| Compound | Symmetry | System | Theory | Remark | Result | experiment |
|---|---|---|---|---|---|---|
| Ce1 Co2 Ga2 | I4/mmm | - | DFT-PBE | - | electronic DOS in a window of about ±0.2 eV centered on the Fermi energy 1.494 states/eV per atom | - |
| O3 S1 Zr2 | Pmm2 | - | DFT-PBE | - | average electron effective mass 0.67 m_e | - |
| Co1 Fe1 | P-6m2 | - | DFT-PBE | not the ground state | lattice parameter a 2.500 angstrom; cell length c 4.190 angstrom; ρ_calc 8.406 g/cc; mean nearest-neighbour distance 2.500 angstrom; d_min(Fe–first shell) 2.500 angstrom; distance from iron to the furthest atom in its first coordination sphere 2.544 angstrom | Co1 Fe1 (phase not stated): density = 8.3 g/cm³ (Permendur, nominal 50% Co) |
| N1 Zr1 | P6_3/mmc | - | WC | doubtful | electronic DOS in a window of about ±0.2 eV centered on the Fermi energy 0.409 states/eV per atom; Fermi velocity averaged over the Fermi surface 6.331 10⁵ m/s | - |
| Ba5 Bi3 | P6_3/mcm | +2% uniaxial strain parallel to [1-100] | WC | - | calculated bandgap energy 0.00 eV | - |
| Ti3VO8 | C2/m | - | DFT (LDA) | doubtful: it includes the strain energy of another functional's geometry | formation energy -3.22 eV atom⁻¹ | - |
| rutile-type ZrO2 | P42/mnm | +1% biaxial strain in the (001) plane, other dimensions held | DFT-r2SCAN | - | calculated bandgap energy 4.15 eV | unstrained ZrO2 (phase not stated): band gap = 5.6 eV |
| Mg1 Pb1 Se2 | R-3m | - | PET-OMAD-S (machine-learned potential) | - | volume 24.3 Å³/atom | - |
| Cr1 Hg2 O4 | I4/mmm | - | DFT-PBE | - | net spin moment 0.14 Bohr magnetons per atom | - |
| Al2 Bi1 La1 O6 | P-3m1 | - | DFT-PBE | - | volume 13.5 Å³/atom | - |
| Au1 La1 Ni4 | P-6m2 | in the LaNi4Cu lattice | DFT-r2SCAN | - | electronic DOS in a window of about ±0.2 eV centered on the Fermi energy 0.719 states/eV per atom; spin polarization around the Fermi energy -55.47 %; highest spin magnetic moment among all atomic sites 0.326 Bohr magnetons | - |
| Be3 S1 Se5 Zn3 | P3m1 | - | PET-OMAD-S (machine-learned potential) | - | minimum optical phonon frequency ω_min at the Γ point (imaginary modes negative) 38.47 cm⁻¹ | - |
| I4 Zr1 | P2/c | - | SevenNet-0+D3(BJ) (machine-learned potential) | - | volume 38.3 Å³/atom | - |
| ordered AlSe0.75S0.25 | - | freestanding sheet | DFT-r2SCAN | - | mean nearest-neighbour distance 2.397 angstrom; vertical height h between the lowest and highest atoms 4.904 angstrom; lattice parameter a 3.708 angstrom; b 6.419 angstrom; mean Al-site bond distance (CN = 4) 2.456 angstrom | - |
| Ag1 Br2 Cu1 | P-4m2 | - | PET-MAD-S 1.6+D3(BJ) (machine-learned potential) | - | volume 24.2 Å³/atom | - |
| Nb1 O6 Sn1 Zr1 | P3m1 | - | MACE-MPA-0 (machine-learned potential) | - | volume 11.6 Å³/atom | - |